Compound  Space group  Case  Method  Remark  Result
Y4N3  R-3m  (11-20) surface, 8.6 Å film  r2SCAN+D3(BJ)-ATM  -  near-Fermi-level density of states (DOS, window half-width ≈ 0.2 eV) 0.675 states/eV per atom
Mg6InBi5  P-1  (010) surface, 19.6 Å film  r²SCAN  -  near-Fermi-level density of states (DOS, window half-width ≈ 0.2 eV) 0.202 states/eV per atom
CsCl-type LaTl(1 1 0) slab  -  11.1 Å thick  r²SCAN  -  near-Fermi-level density of states (DOS, window half-width ≈ 0.2 eV) 0.882 states/eV per atom
Zr$_4$TiN$_5$(1 1 0) slab  I4/m  15.1 Å thick  r²SCAN  -  near-Fermi-level density of states (DOS, window half-width ≈ 0.2 eV) 0.403 states/eV per atom
Co$_2$AgAl$_4$(11$\bar{2}$0) slab  R$\bar{3}$m  5.6 Å thick  PBEsol  -  near-Fermi-level density of states (DOS, window half-width ≈ 0.2 eV) 0.780 states/eV per atom; spin polarization around the Fermi energy -29.29 %; max. atomic spin moment m$_s$ 1.034 μ_B
Ti3Cu  P4/mmm  (110) surface, 6.1 Å film  r2SCAN+rVV10  -  near-Fermi-level density of states (DOS, window half-width ≈ 0.2 eV) 1.510 states/eV per atom
FeCoPt$_2$(0 1 0) slab  Cm  4.0 Å thick  PBEsol  -  near-Fermi-level density of states (DOS, window half-width ≈ 0.2 eV) 1.094 states/eV per atom; spin polarization around the Fermi energy -66.81 %; max. atomic spin moment m$_s$ 3.054 μ_B
CoSe$_2$ (cobalt diselenide)  -  slab model of the (001) surface, ~10 Å thick  LDA  -  near-Fermi-level density of states (DOS, window half-width ≈ 0.2 eV) 0.779 states/eV per atom
Ca$_4$Ag$_2$InGa(11$\bar{2}$0) slab  R$\bar{3}$m  7.8 Å thick  HSE06  -  near-Fermi-level density of states (DOS, window half-width ≈ 0.2 eV) 0.578 states/eV per atom
Sr$_4$Mg$_3$Ag  P4/mmm  -  vdW-DF3-opt2  -  near-Fermi-level density of states (DOS, window half-width ≈ 0.2 eV) 0.820 states/eV per atom
Pt$_4$NiAg  P4/mmm  -  LDA  -  near-Fermi-level density of states (DOS, window half-width ≈ 0.2 eV) 1.293 states/eV per atom; spin polarization around the Fermi energy -12.99 %; max. atomic spin moment m$_s$ 0.634 μ_B
Pt3Ag7  -  (110) film, about 9 Å thick ({111} on the underlying cubic axes), with Cu for the outermost Ag  r²SCAN  doubtful  near-Fermi-level density of states (DOS, window half-width ≈ 0.2 eV) 0.475 states/eV per atom
Hf$_2$PSe$_2$  R$\bar{3}$m  nanosheet, thickness of 2 layers  r2SCAN+D3(BJ)  -  near-Fermi-level density of states (DOS, window half-width ≈ 0.2 eV) 0.296 states/eV per atom
Hf4NbN5  I4/m  (001) surface, 9.0 Å film  HSE06  -  near-Fermi-level density of states (DOS, window half-width ≈ 0.2 eV) 0.292 states/eV per atom
WIrRh(0 1 0) slab  P2$_1$/m  8.7 Å thick  mBEEF  -  near-Fermi-level density of states (DOS, window half-width ≈ 0.2 eV) 1.088 states/eV per atom
ScZrZn$_2$(1 1 0) slab  P4/mmm  6.9 Å thick  BLYP  -  near-Fermi-level density of states (DOS, window half-width ≈ 0.2 eV) 1.215 states/eV per atom